DFT results

DFT (r2SCAN) gives LiMgPdSn-type TiFeCoAl an average Bader volume of Ti of 8.9 Å³, an average Bader volume of Fe of 16.3 Å³, an average Bader volume of Co of 16.9 Å³ and an average Bader volume of Al of 5.7 Å³.

DFT (r2SCAN) predicts that S6 Sc3 Y1 (space group No. 11) has an average Bader volume of Y of 14.2 Å³, an average Bader volume of Sc of 10.2 Å³ and an average Bader volume of S of 26.5 Å³.